1. rhombohedral BaPo(BO₃)₂ (R3̄): r²SCAN hole effective mass in the ab plane 4.3 m_0, hole effective mass along [001] 3.0 m_0
2. Zr3Cu2Al4 (C2/m): r²SCAN color coordinate L* 74, color coordinate a* 0.00, CIELAB yellow-blue coordinate b* 6, metric chroma C*ab 6